When orthorhombic Sc2B2O5F2 [Cmmm] is calculated with r2SCAN, the calculated smallest direct band-gap energy E_g,dir is 4.01 eV.

We ran DD-r²SCANH with spin-orbit coupling on orthorhombic GaTeCl [Pnnm] and found that its smallest vertical gap relative to the band gap E_g, both from DD-r2SCANH is 0.06 eV.